DFT results

* HgMgC4N4S4 (space group I-4): r2SCAN meta-GGA lowest zone-centre optic mode frequency (negative when imaginary) 34.36 cm⁻¹, one-third of the trace of the high-frequency dielectric tensor 3.245, static refractive index n(0) averaged over directions 1.801, optical birefringence (extraordinary minus ordinary) -0.168
* PdAuMg (space group I4mm): DFT (PBEsol) lowest zone-centre optic mode frequency (negative when imaginary) 115.9 cm⁻¹
* tin diselenide (space group R-3m), at the lattice parameters of ZrSe2: r2SCAN+rVV10 lowest zone-centre optic mode frequency (negative when imaginary) 111.1 cm⁻¹
* Pb2MgSnTe4 (space group R3m): HSE06 hybrid DFT lowest zone-centre optic mode frequency (negative when imaginary) 34.65 cm⁻¹
* PdTaS2 (space group P-6m2): DFT (PBEsol) lowest zone-centre optic mode frequency (negative when imaginary) 82.24 cm⁻¹, ab-plane electron-phonon resistivity at 300 K 69.43 μΩ-cm, c-axis resistivity due to electron-phonon scattering at 300 K 70.74 μΩ-cm, EPC constant λ 0.720, conduction-electron mean free path at 300 K 3.000 nm
* Ge5SSeTe3 (space group Cm): DFT (PBEsol) lowest zone-centre optic mode frequency (negative when imaginary) 43.20 cm⁻¹
* Sc4CaSrO8 (space group F-43m), under biaxial strain of +1.5% in the (110) plane: HSE06 hybrid DFT lowest zone-centre optic mode frequency (negative when imaginary) 153.0 cm⁻¹
* TlLi2PO4 (space group I-42m): HSE06 hybrid DFT lowest zone-centre optic mode frequency (negative when imaginary) 45.94 cm⁻¹
* LaCsSe2O8 (space group P-3m1): MACE-MPA-0 (machine-learned potential) lowest zone-centre optic mode frequency (negative when imaginary) 21.27 cm⁻¹
* thortveitite (Sc2Si2O7) (space group C2/m), +3% biaxial strain in the (100) plane: DFT (PBEsol) lowest zone-centre optic mode frequency (negative when imaginary) 139.8 cm⁻¹, one-third of the trace of the high-frequency dielectric tensor 3.600, static refractive index n(0) averaged over directions 1.897 [experiment: unstrained Sc2Si2O7 (thortveitite, C2/m): refractive index 1.793 (single crystal, at 589 nm, middle principal value)]
* InAlO3 (space group R3m), +0.5% uniaxial strain along [11-20]: DFT (PBEsol) lowest zone-centre optic mode frequency (negative when imaginary) 179.5 cm⁻¹, lattice thermal conductivity at 300 K, averaged over x, y and z 27.10 W m⁻¹ K⁻¹, phonon thermal conductivity perpendicular to the c-axis at 300 K 28.91 W m⁻¹ K⁻¹, κL along the c axis at 300 K 23.50 W m⁻¹ K⁻¹, directionally averaged lattice thermal conductivity at 300 K without isotope scattering 27.15 W m⁻¹ K⁻¹
* ZnIrTiMg (space group F-43m): r2SCAN meta-GGA lowest zone-centre optic mode frequency (negative when imaginary) 111.6 cm⁻¹, EPC constant λ 0.521, conduction-electron mean free path at 300 K 3.084 nm
* MoCu (space group Pmma): MACE-MPA-0 (machine-learned potential) lowest zone-centre optic mode frequency (negative when imaginary) 23.67 cm⁻¹
* Ni2MgCa2 (space group Immm): HSE06 hybrid DFT lowest zone-centre optic mode frequency (negative when imaginary) 125.7 cm⁻¹
* O1-nickel dioxide (space group P-3m1): r2SCAN+D3(BJ) lowest zone-centre optic mode frequency (negative when imaginary) 531.3 cm⁻¹, lattice thermal conductivity at 300 K, averaged over x, y and z 252.2 W m⁻¹ K⁻¹, phonon thermal conductivity perpendicular to the c-axis at 300 K 376.3 W m⁻¹ K⁻¹, κL along the c axis at 300 K 3.889 W m⁻¹ K⁻¹, directionally averaged lattice thermal conductivity at 300 K without isotope scattering 307.2 W m⁻¹ K⁻¹
* Zn3CdS4 (space group P-43m): r2SCAN meta-GGA lowest zone-centre optic mode frequency (negative when imaginary) 71.40 cm⁻¹, lattice thermal conductivity at 300 K, averaged over x, y and z 14.81 W m⁻¹ K⁻¹, directionally averaged lattice thermal conductivity at 300 K without isotope scattering 15.59 W m⁻¹ K⁻¹
* HgPbSrO2ICl (space group Cm): DFT (PBEsol) lowest zone-centre optic mode frequency (negative when imaginary) 55.42 cm⁻¹, one-third of the trace of the high-frequency dielectric tensor 5.079, static refractive index n(0) averaged over directions 2.254
* BiIn2Au2Sb (space group P-4m2), +3% biaxial strain parallel to (001), zero out-of-plane strain: PET-OMat-S (machine-learned potential) lowest zone-centre optic mode frequency (negative when imaginary) 31.58 cm⁻¹
* In4N2PAs (space group I-4): vdW-DF2 lowest zone-centre optic mode frequency (negative when imaginary) 67.90 cm⁻¹
* Rb2GeSeTe (space group P21/m): SevenNet-0 (machine-learned potential) (remark: doubtful: it relaxed to a cell whose proportions differ from the given one's by over 8%) lowest zone-centre optic mode frequency (negative when imaginary) 23.22 cm⁻¹
* HgO (space group P3221), +3% biaxial strain in the (11-20) plane: BLYP+D3 lowest zone-centre optic mode frequency (negative when imaginary) 44.12 cm⁻¹
* CdHgBeTe3 (space group Imm2): revPBE0 lowest zone-centre optic mode frequency (negative when imaginary) 28.10 cm⁻¹
* BeCd4S5 (space group I-4), at 0.5 GPa: r2SCAN meta-GGA lowest zone-centre optic mode frequency (negative when imaginary) 62.61 cm⁻¹, one-third of the trace of the high-frequency dielectric tensor 5.455, static refractive index n(0) averaged over directions 2.336, optical birefringence (extraordinary minus ordinary) 0.009
* CuZn4Si (space group P4/mmm): PET-OMat-S (machine-learned potential) lowest zone-centre optic mode frequency (negative when imaginary) 60.30 cm⁻¹
* Ti3LiAl2 (space group Cmmm): DFT (PBEsol) lowest zone-centre optic mode frequency (negative when imaginary) 189.1 cm⁻¹, EPC constant λ 0.373, conduction-electron mean free path at 300 K 3.705 nm
* hcp silver (space group P6_3/mmc), +0.75% shear deformation between [11-20] and [0001]: HSE06 hybrid DFT lowest zone-centre optic mode frequency (negative when imaginary) 69.66 cm⁻¹
* Zn3SSe2 (space group P3m1): r2SCAN meta-GGA lowest zone-centre optic mode frequency (negative when imaginary) 34.69 cm⁻¹
* Al3Ga2N3P2 (space group R3m), 5 GPa: SevenNet-0 (machine-learned potential) (remark: doubtful: it relaxed to a cell whose proportions differ from the given one's by over 8%) lowest zone-centre optic mode frequency (negative when imaginary) 44.48 cm⁻¹
* zinc-blende BeS (space group F-43m), +1% biaxial strain in the (110) plane: r2SCAN meta-GGA lowest zone-centre optic mode frequency (negative when imaginary) 536.8 cm⁻¹, lattice thermal conductivity at 300 K, averaged over x, y and z 136.5 W m⁻¹ K⁻¹, directionally averaged lattice thermal conductivity at 300 K without isotope scattering 147.2 W m⁻¹ K⁻¹
* Fe2BC (space group Amm2): r2SCAN meta-GGA lowest zone-centre optic mode frequency (negative when imaginary) 194.3 cm⁻¹
* Ga2Au2ScSr (space group P-3m1): PET-OMAD-S (machine-learned potential) lowest zone-centre optic mode frequency (negative when imaginary) 62.66 cm⁻¹
* Sn2YMg (space group P4/mmm), +1.5% shear deformation between [001] and [110]: r2SCAN meta-GGA lowest zone-centre optic mode frequency (negative when imaginary) 82.68 cm⁻¹